Calculated properties

r²SCAN run on orthorhombic Na2CdCl4 in Pbam finished: ω_LO,max = 257 cm-1